Computed values

## Y2SrBaO5 [P-1, No. 2], ordered, space group P-1, 100% unlike pairs
hybrid DFT (HSE06) results
calculated band gap: 4.61 eV

## CO2 phase III, P = 0.5 GPa
HISS results
calculated band gap: 9.38 eV

## PbGeTeO6 [P-6c2, No. 188]
DFT (r2SCAN) results
calculated band gap: 2.83 eV

## SnZnCu2S4 [I-4, No. 82]
hybrid DFT (HSE06) results
calculated band gap: 1.35 eV